rev-vdW-DF2 run on Ge_Mo defect at a depth of 2.3 Å in Mo/Si-terminated tetragonal MoSi₂(110) (remark: this method missed its lab check on pure metals; metastable, as a structure with a displaced host atom lies lower) finished: E_sub (Ge replacing Mo, solid Ge and Mo as references) = 3.82 eV, segregation energy E_seg with respect to the same type of site at a depth of 4.6 Å (negative if this site is favoured) = -0.98 eV
RPBE on r2SCAN geometries run on Ti-for-Mo substitution in amorphous MoN, mean over sites (remark: not checked against measurements; a learned potential made the glass) finished: formation energy of the substitutional atom, bulk Ti and Mo references = -2.03 eV
rev-vdW-DF2 run on Ir(111) with one Ir atom 4.4 Å below the surface replaced by Ge (remark: this method missed its lab check on pure metals) finished: E_sub (Ge replacing Ir, solid Ge and Ir as references) = 0.63 eV
r²SCAN run on Sn-for-Ta substitution in amorphous Ru₅₀Ta₅₀, mean over sites (remark: not checked against measurements; a learned potential made the glass; only 2 sites gave a value) finished: formation energy of the substitutional atom, bulk Sn and Ta references = 0.47 eV
r2SCAN+rVV10 on rescaled rev-vdW-DF2 geometries run on O in place of one N atom 0.8 Å below the N-terminated ε-TaN(10-11) surface (remark: the same calculation in rev-vdW-DF2 missed its lab check on pure metals) finished: substitution energy (O taken from gaseous H2O minus H2, N returned to gaseous NH3 minus 3/2 H2) = -0.39 eV, segregation energy E_seg with respect to the same type of site at a depth of 4.8 Å (negative if this site is favoured) = -0.81 eV
RPBE on rescaled rev-vdW-DF2 geometries run on substitutional In on the Rh site 0.5 Å below the Si-terminated (011) surface of MnP-type RhSi, axes b < a < c, In relaxes off the site (remark: the same calculation in rev-vdW-DF2 missed its lab check on pure metals) finished: energy change on replacing one rhodium atom with indium drawn from gaseous InH₃ less 3/2 H₂, the removed atom going to solid rhodium = -0.28 eV
r2SCAN+rVV10 on rescaled rev-vdW-DF2 geometries run on substitutional Br at the Si site 4.2 Å below the Ru/Si-terminated CsCl-type RuSi(110) surface (remark: the same calculation in rev-vdW-DF2 missed its lab check on pure metals) finished: substitution energy ΔE_sub (Br source: HBr gas minus 0.5 H₂, Si sink: solid Si) = 5.55 eV
BEEF-vdW on rescaled rev-vdW-DF2 geometries run on W substituting for one Ru atom in the top layer of the Al/Ru-terminated RuAl(110) surface (remark: the same calculation in rev-vdW-DF2 missed its lab check on pure metals) finished: E_sub (W replacing Ru, solid W and Ru as references) = 1.12 eV, segregation energy E_seg with respect to the same type of site at a depth of 4.2 Å (negative if this site is favoured) = -0.21 eV
RPBE on rescaled rev-vdW-DF2 geometries run on Al(111) with one Al atom 2.4 Å below the surface replaced by N, N relaxes off the site (remark: the same calculation in rev-vdW-DF2 missed its lab check on pure metals; metastable, as a structure with a displaced host atom lies lower) finished: energy change on replacing one aluminum atom with nitrogen drawn from gaseous NH₃ less 3/2 H₂, the removed atom going to solid aluminum = 1.44 eV, segregation energy E_seg with respect to the same type of site at a depth of 4.7 Å (negative if this site is favoured) = 0.01 eV
rev-vdW-DF2 run on Nb(110) with one Nb atom 4.6 Å below the surface replaced by Br (remark: this method missed its lab check on pure metals) finished: substitution energy ΔE_sub (Br source: HBr gas minus 0.5 H₂, Nb sink: solid Nb) = 1.42 eV
r²SCAN run on Na-for-Ta substitution in amorphous Ta₇₅Si₂₅, mean over sites (remark: not checked against measurements; a learned potential made the glass) finished: formation energy of the substitutional atom, bulk Na and Ta references = 3.10 eV
rev-vdW-DF2 run on Mo in place of one Sc atom 2.6 Å below the Sc-terminated ScSi(010) surface, axes c < a < b (remark: this method missed its lab check on pure metals; run without spin, though it may be magnetic) finished: E_sub (Mo replacing Sc, solid Mo and Sc as references) = 1.67 eV
rev-vdW-DF2 run on Si-terminated TaSi₂(10-12) slab with Sb substituted at one Si site 1.9 Å below the surface (remark: this method missed its lab check on pure metals) finished: energy change on replacing one silicon atom with antimony drawn from gaseous SbH₃ less 3/2 H₂, the removed atom going to solid silicon = 0.08 eV, segregation energy E_seg with respect to the same type of site at a depth of 4.2 Å (negative if this site is favoured) = -0.12 eV
r2SCAN+rVV10 on rescaled rev-vdW-DF2 geometries run on Si-terminated PtSi(011) slab with W substituted at one Si site 1.9 Å below the surface, axes b < a < c (remark: the same calculation in rev-vdW-DF2 missed its lab check on pure metals) finished: E_sub (W replacing Si, solid W and Si as references) = 3.23 eV, segregation energy E_seg with respect to the same type of site at a depth of 5.1 Å (negative if this site is favoured) = -0.59 eV
r2SCAN+rVV10 on rescaled rev-vdW-DF2 geometries run on substitutional H at the Cu site 3.5 Å below the Al-terminated θ-CuAl₂(001) surface, H sits at the side of the vacancy, whose formation is included (remark: the same calculation in rev-vdW-DF2 missed its lab check on pure metals) finished: substitution energy (H taken from gaseous ½ H2, Cu returned to solid Cu) = 1.55 eV
r2SCAN+rVV10 on rescaled rev-vdW-DF2 geometries run on single O-for-Mo substitution 4.1 Å under the terminating Si plane of Mo₃Si(110), O relaxes off the site (remark: the same calculation in rev-vdW-DF2 missed its lab check on pure metals) finished: energy to replace one molybdenum atom with oxygen, using gaseous H₂O minus H₂ as the source and solid molybdenum as the sink = 2.95 eV